crystal & space group & case & theory & result \\
\hline
In3P2As & I-4m2, tetragonal & - & DFT (r2SCAN) & calculated band gap Eg 0.69 eV \\
Si3CGe2 & P3m1 & at 4 GPa & DFT-PBE & density of states within about 0.2 eV of the Fermi energy 0.154 states/eV per atom \\
SnPtS4 & - & two-dimensional (2D) nanosheet, -1% in-plane biaxial strain & PW91 & calculated minimum direct band gap 1.724 eV \\
ordered MoS0.5SeTe0.5 & P3m1, trigonal & P3m1 ordered phase, 4% dissimilar pairs & r2SCAN+D3(BJ) & E_f -0.68 eV per atom \\